Calculated properties

Compound & Symmetry & Case & Functional & Remark & Result \\
\hline
amorphous phase of ZrO₂ & - & reaction Zr-O + HBr → Zr-Br + H-O of one molecule with one Zr-O bond, one site chosen for a low-lying TS, d(Zr–O) = 1.96 Å, ∠Zr–O–Zr = 146°, 6 O on the attacked Zr, 2 Zr on the leaving O & r2SCAN+rVV10 & this method missed its lab check on reaction energies; a learned potential made the glass; other bonds change too; the search is unsure in glasses with a metal & reaction free energy ΔG (T = 25 °C, p = 1 bar for each gas) 0.69 eV; reaction free energy ΔG (T = 400 °C, p = 1 bar for each gas) 1.32 eV; reaction free energy ΔG (T = 900 °C, p = 1 bar for each gas) 2.14 eV \\
amorphous In-Zn oxide (In:Zn = 5:1) & - & O atom (neighbours In at 2.13 Å (which has 5 O), In at 2.21 Å (5 O), In at 2.22 Å (6 O), In at 2.23 Å (6 O)), defect-free, quenched sample 7, 1 eV broadening, energy scale calibrated to ZnO's measured peak & r2SCAN with a full core hole & not checked against measurements; a learned potential made the glass & O K-edge XAS peak cross-section (1st of 3 peaks) 1.22 Mb; X-ray absorption cross-section σ at the 2nd of 3 O K-edge peaks 0.79 Mb; O K-edge NEXAFS cross section at the 3rd of 3 maxima 0.40 Mb \\
a-InGaO (In:Ga = 1:2) & - & O atom (bonded to 3 Ga; 3.00 Å from the defect) at an O vacancy holding two H (charge 0; as two H on metals; the missing O was bonded to 3 Ga; nearest metals Ga at 1.9 Å, Ga at 2.3 Å, Ga at 2.7 Å, Ga at 3.0 Å and Ga at 3.3 Å) & LAK on r2SCAN geometries & such values missed their lab check; a learned potential made the glass; includes a lasting rearrangement of the glass & ¹⁷O quadrupole coupling C_Q (eQV_zz/h) 5.36 MHz \\
ZrSi2 & Cmcm & S trapped at a vacancy of Si, the lowest of the inequivalent Si sites, S next to 8 Si and 4 Zr & PBEsol on rescaled r2SCAN geometries & not checked against measurements; includes the vacancy's move to another kind of site & binding energy of interstitial sulfur to the vacancy excluding ZPE (positive for attraction) 3.85 eV; energy released when the vacancy captures an interstitial S atom (positive if exothermic, with r²SCAN zero-point correction) 3.85 eV \\
Ge(111) with a monolayer of H (one on each outermost Ge atom) & - & etch step (*Ge)GeCl3 → *GeCl + GeCl2(g) (GeCl2 leaving; once the site has reacted with 2 HCl), 1.25 nm² slab model & transition-state theory on r2SCAN+rVV10 & this method missed its lab check on barriers & log10 of the barrier-crossing rate constant in s⁻¹ at 25 °C -2.6; log10 of the barrier-crossing rate constant in s⁻¹ at 250 °C 4.3; log10 of the barrier-crossing rate constant in s⁻¹ at 600 °C 8.0 \\
ScAl & Pm3̄m & Os at the Al position (Os(Al)), chemical-potential range limited by precipitation of the pure elements or by vacancies forming spontaneously, without other compounds as competing phases & PBEsol on r2SCAN geometries & not checked against measurements & solution energy of Os under Sc-rich conditions, relative to bulk Os -1.31 eV; solution energy of Os under Al-rich conditions, relative to bulk Os -0.38 eV \\
association complex formed by W(CH₃)₂F₄ and Al(CH₃)₃ in the gas phase before they exchange ligands to yield W(CH₃)₃F₃ and Al(CH₃)₂F & - & in the singlet electronic state & ωB97X-D3(BJ) & - & molar entropy at 298 K and 1 bar referenced to the isolated reactants -169.9 J/(mol K); Hirshfeld group charge Q of the atoms originating from the first reactant 0.29 e \\
α-aluminium oxide & - & Fe at an interstitial site (Feᵢ), net magnetization 1 μB (q = +3), 0 μB (q = +2) & DD-r2SCAN & a lower electronic state was found; the spin is unsure; such values missed their lab check & relaxation energy in charge state +3, from the equilibrium geometry of charge state +2 1.22 eV; Huang–Rhys factor on the q = +3 potential energy surface, starting from the q = +2 structure 14; effective vibrational energy ħΩ of the charge +3 state along the +3/+2 configuration coordinate 78 meV; relaxation energy in charge state +2, from the equilibrium geometry of charge state +3 1.24 eV; Huang–Rhys factor on the q = +2 potential energy surface, starting from the q = +3 structure 14; effective vibrational energy ħΩ of the charge +2 state along the +3/+2 configuration coordinate 79 meV \\
the gas-phase ion-pair formation e⁻ + Se(NH2)(NHtBu) → Se(NHtBu)⁺ + NH2⁻ + e⁻ & - & - & B2GP-PLYP-D3(BJ)//ωB97X-D3(BJ) & not checked against measurements & thermochemical threshold at 0 K 9.15 eV \\
VC (vanadium monocarbide) & Fm3̄m & B at an interstitial site (Bᵢ), ground-state configuration, B adjacent to 4 C and 4 V, for B₂H₆ reacting to give dissolved B and free H₂ & r²SCAN & not checked against measurements; run without spin, though r2SCAN would give the crystal moments & solution energy without ZPE correction 1.90 eV; zero-point-corrected energy of solution ΔE_sol 1.59 eV \\
single Au atom adsorbed on a free-standing 2H-WSe₂ monolayer at +4% biaxial strain & - & - & rev-vdW-DF2 & its spin or shape changed in this method; not checked against measurements & binding energy of the free neutral atom to the sheet (positive if bound) 0.89 eV \\
In on Zr's site in amorphous Zr41Si11N48 & - & mean over sites & PBEsol on r2SCAN geometries & not checked against measurements; a learned potential made the glass; some hops differ from the host atom's; other atoms move most in some hops; sites were chosen for an easy hop of the host's atom & activation energy of the vacancy hop relative to that of Zr itself (difference in barriers minus vacancy binding) -1.55 eV \\
α-cristobalite SiO2(101) with 4.9 single silanols per nm² & - & reaction O-Fe(C5H5)* + NH3 → O-Fe(NH2)* + CpH (co-reactant's ligand exchange; following O-H* + FeCp2 → O-Fe(C5H5)* + CpH; the grafted Fe is bonded to one O and one OH of the surface), 1.63 nm² cell & RPBE//r2SCAN+rVV10 & not checked against measurements & E_ads before reaction (negative = bound) -0.45 eV; reaction energy from separated reactants to separated products 0.42 eV; E_rxn at the most stable site found (separated products vs. separated reactants) 0.41 eV; reaction energy excluding product desorption (separated reactants to adsorbed products) -0.01 eV; desorption energy of the gaseous product 0.43 eV \\
a-GaZnO (Ga:Zn = 1:2) & - & O atom (bonded to 1 Ga and 2 Zn at 1.83 to 1.94 Å), quenched, defect-free, sample ID 6 & r²SCAN & such values missed their lab check; a learned potential made the glass & ¹⁷O quadrupole coupling C_Q (eQV_zz/h) 4.53 MHz; η (EFG) 0.72 \\
zinc blende gallium(III) arsenide & - & C–Sn defect pair (C(As)–Sn(Ga)), charge 0, atom: C with 3 Ga at 2.06 Å and 1 Sn at 2.21 Å, part of the defect & r2SCAN ΔSCF & such values missed their lab check; one k-point can split like atoms by about 0.3 eV & C 1s binding energy minus that of carbon substituting for arsenic in charge state -1 0.50 eV; initial-state term of ΔE_B(C 1s) (reference: C on the As site, defect charge -1) 0.55 eV; core-hole screening contribution to the C 1s binding-energy shift with respect to substitutional C_As with charge -1 -0.05 eV \\
reaction Mo(CH2CHCH2)Cp(CO)2* → MoCp(CO)2* + CH2CHCH2* on Mo(321) precovered with 10.8 H per nm² & - & lateral cell area: 1.67 nm² & harmonic transition-state theory on rev-vdW-DF2 & this method missed its lab check on clean surfaces' barriers; may be too fast, as any rise to the separated fragments isn't counted & log10 of the reactive sticking probability at 300 °C, assuming no blocking by the layer 0.0 \\
gaseous Cu(CNMe) & - & name: (methyl isocyanide)copper & G0W0@ωB97X-D3(BJ)//ωB97X-D3(BJ) & not checked against measurements & ionisation energy of occupied level 7, counted from the highest, degenerate levels grouped 17.4 eV; ionisation energy of occupied level 8, counted from the highest, degenerate levels grouped 19.5 eV; ionisation energy of occupied level 9, counted from the highest, degenerate levels grouped 25.9 eV; ionisation energy of occupied level 10, counted from the highest, degenerate levels grouped 31.0 eV \\
Co(acac)2 adsorbed on Co/Si-terminated CoSi(100) precovered with 10.2 H per nm² & - & 1.56 nm² cell, acac: acetylacetonate & rev-vdW-DF2 & this method missed its lab check on clean surfaces & ΔE_ads (negative for stable adsorption) -1.66 eV; shift in adsorption energy vs. the clean surface (positive if weaker) 1.24 eV \\
oxygen interstitial defect in a-Ga-Zn-O, Ga/Zn = 5/1 & - & site hosting a peroxide (O₂²⁻) unit at defect charge 0, one O lying 1.92 and 2.02 Å from two Ga atoms, the other 1.99 Å from Zn and 2.05 Å from Ga & DD-PBE0 & a learned potential made the glass; not checked against measurements, and a related check on crystals missed; a single hole may be bound too weakly; one site in one model & effective correlation energy U -0.15 eV \\
Rh₂Si & Pnma & N–vacancy defect pair (Nᵢ–V(Rh)), V_Rh on 4c, nearest neighbor of the site Si at 2.47 Å & RPBE & not checked against measurements & ΔE_f relative to the most stable N site (Rh-rich limit set by E_f = 0 for a native defect) 1.82 eV; ΔE_f relative to the most stable N site (Si-rich limit set by E_f = 0 for a native defect) 0.00 eV; defect formation energy relative to the lowest-energy N site, with chemical potentials halfway between their extremes 0.00 eV \\
amorphous In-Ga-Zn-O (In:Ga:Zn = 3:2:1) & - & O atom (bonded to 2 In and 1 Ga; 2.77 Å from the defect) (the lower in shift of 2 such) at an O vacancy (charge +2; the missing O was bonded to 2 In and 1 Ga; nearest metals Ga at 2.1 Å, In at 2.4 Å, In at 2.4 Å, In at 3.5 Å and Ga at 3.7 Å) & r²SCAN & not checked against measurements; a learned potential made the glass; without the cell's charged background, about 0.2 eV higher per unit of positive charge; with the core hole its sign may differ & initial-state contribution to the O 1s binding energy shift from the average over O atoms in the defect-free film -0.18 eV; initial-state O 1s core-level shift (CLS) from the same atom's binding energy in the pristine structure 0.62 eV \\
Si(100) slab with N surface coverage of 13.5 atoms per square nanometre, built from the bare p(2×2) surface with buckled dimers & - & A = 1.18 nm² per surface cell & r2SCAN+rVV10 & a rebuilt layer, which a real surface needn't reach; this method missed its lab check on level shifts & valence band edge of the top half of the slab, referenced to the vacuum level -5.08 eV; conduction band edge of the slab's upper half on the absolute (vacuum) scale -3.62 eV \\
interstitial Zn in amorphous WO₃ & - & in charge state +2, mean value across supercells & r²SCAN & a learned potential made the glass & Bader charge on the zinc (Zn) atom before migration 1.46 e; net magnetic moment (spin) before the hop 0.0 Bohr magnetons; Zn nearest-neighbor distance before migration 1.92 angstrom; lattice strain energy of the amorphous network before the migration jump 1.46 eV \\
ordered In₀.₁₂₅Al₀.₈₇₅N & Cm & Pd at an interstitial site (Pdᵢ), alloy with ordered site occupancies & HSE06 & a lower state may be missing; a further charge may be stable; this method missed its lab check & lowest stable charge state 0.00 e \\